crystal, space group, functional, result
BaGe2F, P4/nmm, "r2SCAN+rVV10, for the best-conducting or the mean polarisation", threshold energy for interband transitions to give ε″ = 1 (most conductive or averaged polarisation) 0.54 eV; first plasmon energy E_p (best-conducting or mean polarisation) 9.45 eV
cesium lanthanum double tungstate, R-3, r2SCAN meta-GGA, optical dielectric constant 2.95; lowest zone-centre optical mode frequency 29 cm-1; wavenumber of the highest vibrational mode at the Brillouin zone center with TO–LO splitting 980 cm-1